First-principles data

Calculations on AlLuSc2O6 (R3, #146) with HSE03 yield a theoretical smallest valence-to-conduction band gap at the same k-point of 6.100 eV.
With LDA, we obtain for SnSi3Ge4 (R3m, #160) a density of states N(E) averaged over approximately EF ± 0.2 eV of 0.070 states/eV per atom.